Within r2SCAN meta-GGA, trigonal In2AlAs3 in P-3m1, trigonal is found to have a density of states within about 0.2 eV of the Fermi energy of 0.475 states/eV per atom.
PtAgPb in Imma (+0.75% shear strain between [010] and [100]) was studied in DFT-LDA, where its density of states within about 0.2 eV of the Fermi energy equals 0.645 states/eV per atom, its strain energy Es equals 0.060 meV per atom and its shearing stress equals 0.142 GPa.